Simulation summary

Crystal & Case & Theory & Remark & Initial-state O 1s binding-energy shift (relative to its element's mean in the defect-free film) [eV] & Initial-state O 1s binding-energy shift (relative to the same atom without the defect) [eV] \\
\hline
amorphous indium gallium oxide with an atomic In:Ga ratio of 1:1 & O atom (bonded to 1 In and 2 Ga; 2.60 Å from the defect) at an O vacancy (charge 0; the missing O was bonded to 3 In and 1 Ga; nearest metals Ga at 1.6 Å, In at 2.1 Å, In at 2.6 Å, In at 2.6 Å and Ga at 3.6 Å) & r2SCAN & not checked against measurements; a learned potential made the glass; with the core hole its sign may differ & 0.68 & 0.24 \\
amorphous indium gallium oxide with an atomic In:Ga ratio of 2:1 & O atom (bonded to 2 In and 1 Ga; 2.50 Å from the defect) at an O vacancy holding one H (charge -1; as H on metal; the missing O was bonded to 2 In and 1 Ga; nearest metals Ga at 1.9 Å, In at 2.1 Å, In at 2.3 Å, In at 3.2 Å and Ga at 3.3 Å) & r2SCAN & not checked against measurements; a learned potential made the glass; metals trap two of the electrons, and in HSE06 such forms are almost never as stable as charge +1; without the cell's charged background, about 0.2 eV higher per unit of positive charge; with the core hole its sign may differ & -0.27 & -0.36 \\
amorphous In-Ga oxide (In:Ga = 1:2) & O atom (bonded to 3 Ga; 3.91 Å from the defect) at an O vacancy with one H 2.3 Å away (charge -1; as H on metal; the missing O was bonded to 1 In and 3 Ga; the metals nearest to the vacant site are Ga at 1.6 Å, Ga at 1.7 Å, Ga at 2.3 Å, In at 2.7 Å and Ga at 3.3 Å) & r2SCAN & not checked against measurements; a learned potential made the glass; metals trap two of the electrons, and in HSE06 such forms are almost never as stable as charge +1; without the cell's charged background, about 0.2 eV higher per unit of positive charge; with the core hole its sign may differ & -0.11 & -0.03 \\
amorphous In-Ga-Zn-O (In:Ga:Zn = 3:2:1) & O atom (bonded to 2 In and 2 Ga; 3.72 Å from the defect) at an O vacancy with two H 2.1 and 4.1 Å away (charge +2; as one H on metal and a hydroxyl; the missing O was bonded to 1 In and 2 Ga; the metals nearest to the vacant site are Ga at 2.4 Å, In at 2.5 Å, Ga at 2.6 Å, In at 3.2 Å and In at 3.3 Å) & r2SCAN & not checked against measurements; a learned potential made the glass; without the cell's charged background, about 0.2 eV higher per unit of positive charge; with the core hole its sign may differ & 0.64 & 0.18 \\
amorphous Ga-Zn oxide (Ga:Zn = 1:5) & O atom (of a hydroxyl; neighbours Zn at 1.98 Å (which has 4 O), Zn at 2.07 Å (5 O), Zn at 2.40 Å (5 O); H at 0.977 Å; 0.98 Å from the defect) at interstitial H (charge +1; as a hydroxyl; nearest metals Zn at 2.4 Å, Zn at 2.5 Å, Zn at 2.6 Å, Zn at 2.8 Å and Zn at 2.8 Å) & r2SCAN & not checked against measurements; a learned potential made the glass; without the cell's charged background, about 0.2 eV higher per unit of positive charge; with the core hole its sign may differ & 0.19 & 0.79 \\
amorphous indium zinc oxide with an atomic In:Zn ratio of 1:2 & O atom (bonded to 1 In and 3 Zn; to 4 Zn without the defect; 2.73 Å from the defect) at an O vacancy (charge +2; the missing O was bonded to 3 In and 1 Zn; nearest metals In at 2.2 Å, Zn at 2.2 Å, In at 2.5 Å, In at 2.5 Å and Zn at 3.2 Å) & r2SCAN & not checked against measurements; a learned potential made the glass; includes a lasting rearrangement of the glass; without the cell's charged background, about 0.2 eV higher per unit of positive charge; with the core hole its sign may differ & 0.65 & 0.43 \\
amorphous gallium zinc oxide with an atomic Ga:Zn ratio of 2:1 & O atom (neighbours Ga at 1.83 Å (which has 4 O), Zn at 1.87 Å (3 O), Ga at 1.87 Å (5 O); 2.49 Å from the defect) at interstitial H (charge -1; as H on metal; nearest metals Ga at 1.6 Å, Zn at 1.9 Å, Ga at 3.0 Å, Ga at 3.3 Å and Ga at 3.6 Å) & r2SCAN & not checked against measurements; a learned potential made the glass; usually not the lowest form at this charge; includes a lasting rearrangement of the glass; without the cell's charged background, about 0.2 eV higher per unit of positive charge; with the core hole its sign may differ & -0.48 & -0.49 \\
amorphous In-Ga-Zn-O (In:Ga:Zn = 2:3:1) & O atom (bonded to 2 In and 1 Ga; 3.03 Å from the defect) at interstitial H (charge +1; as a hydroxyl; nearest metals Ga at 2.5 Å, In at 2.6 Å, In at 2.6 Å, In at 2.8 Å and Zn at 3.2 Å) & r2SCAN & not checked against measurements; a learned potential made the glass; includes a lasting rearrangement of the glass; without the cell's charged background, about 0.2 eV higher per unit of positive charge; with the core hole its sign may differ & -0.23 & 0.02 \\
amorphous In-Ga-Zn oxide (In:Ga:Zn = 1:3:2) & O atom (bonded to 2 In and 1 Ga; 2.58 Å from the defect) at an O vacancy holding one H (charge -1; as H on metal; the missing O was bonded to 2 Ga and 1 Zn; nearest metals Ga at 1.6 Å, Zn at 1.7 Å, Ga at 1.9 Å, Ga at 2.9 Å and Zn at 3.4 Å) & r2SCAN & not checked against measurements; a learned potential made the glass; it may ionize in a larger cell; metals trap two of the electrons, and in HSE06 such forms are almost never as stable as charge +1; without the cell's charged background, about 0.2 eV higher per unit of positive charge; with the core hole its sign may differ & -0.80 & -0.34 \\
amorphous indium gallium oxide with an atomic In:Ga ratio of 1:5 & O atom (bonded to 2 In and 2 Ga; 3.35 Å from the defect) at an O vacancy holding one H (charge -1; as H on metal; the missing O was bonded to 1 In and 2 Ga; nearest metals Ga at 1.7 Å, In at 1.8 Å, Ga at 2.2 Å, Ga at 3.2 Å and Ga at 3.3 Å) & r2SCAN & not checked against measurements; a learned potential made the glass; metals trap two of the electrons, and in HSE06 such forms are almost never as stable as charge +1; without the cell's charged background, about 0.2 eV higher per unit of positive charge; with the core hole its sign may differ & 0.12 & -0.32 \\
amorphous InGaZnO₄ quenched at 3 K/ps & O atom (bonded to 1 In, 1 Ga and 2 Zn; 3.57 Å from the defect) at interstitial H (charge +1; as a hydroxyl; nearest metals Ga at 2.4 Å, Zn at 2.5 Å, In at 2.9 Å, Zn at 3.0 Å and Ga at 3.3 Å) & r2SCAN & not checked against measurements; a learned potential made the glass; without the cell's charged background, about 0.2 eV higher per unit of positive charge; with the core hole its sign may differ & -0.01 & 0.11 \\
amorphous Ga-Zn oxide (Ga:Zn = 1:2) & O atom (bonded to 3 Ga; 2.73 Å from the defect) at an O vacancy (charge 0; the missing O was bonded to 1 Ga and 2 Zn; nearest metals Zn at 1.3 Å, Ga at 1.6 Å, Zn at 2.2 Å, Zn at 3.4 Å and Ga at 3.4 Å) & r2SCAN & not checked against measurements; a learned potential made the glass; with the core hole its sign may differ & -0.20 & -0.01 \\
amorphous indium zinc oxide with an atomic In:Zn ratio of 1:5 & O atom (bonded to 4 Zn; 3.41 Å from the defect) at an O vacancy holding one H (charge +1; as H on metal; the missing O was bonded to 2 In and 2 Zn; nearest metals Zn at 2.0 Å, Zn at 2.0 Å, In at 2.2 Å, In at 2.9 Å and Zn at 3.2 Å) & r2SCAN & not checked against measurements; a learned potential made the glass; without the cell's charged background, about 0.2 eV higher per unit of positive charge; with the core hole its sign may differ & 0.18 & 0.10 \\
amorphous In-Ga-Zn-O (In:Ga:Zn = 1:4:1) & O atom (bonded to 3 Ga; 3.14 Å from the defect) at interstitial H (charge +1; as a hydroxyl; nearest metals Ga at 2.3 Å, Ga at 2.4 Å, Zn at 2.5 Å, Zn at 2.6 Å and Ga at 3.1 Å) & r2SCAN & not checked against measurements; a learned potential made the glass; without the cell's charged background, about 0.2 eV higher per unit of positive charge; with the core hole its sign may differ & 0.79 & 0.06 \\
amorphous In-Ga-Zn-O (In:Ga:Zn = 1:3:6) & O atom (bonded to 1 Ga and 3 Zn; 2.40 Å from the defect) at two interstitial H from a split H2 (charge 0; as one H on metal and a hydroxyl; the metals nearest to either H are Zn at 1.7 Å, Zn at 1.8 Å, Ga at 2.3 Å, Zn at 2.5 Å and In at 2.7 Å) & r2SCAN & not checked against measurements; a learned potential made the glass; with the core hole its sign may differ & 0.16 & -0.50 \\
amorphous In-Ga-Zn oxide (In:Ga:Zn = 1:2:1) & O atom (bonded to 1 In, 2 Ga and 1 Zn; 3.58 Å from the defect) at interstitial H (charge -1; as H on metal; nearest metals Ga at 1.6 Å, In at 2.1 Å, Zn at 2.9 Å, Zn at 3.4 Å and Zn at 3.4 Å) & r2SCAN & not checked against measurements; a learned potential made the glass; usually not the lowest form at this charge; includes a lasting rearrangement of the glass; without the cell's charged background, about 0.2 eV higher per unit of positive charge; with the core hole its sign may differ & 0.04 & -0.35 \\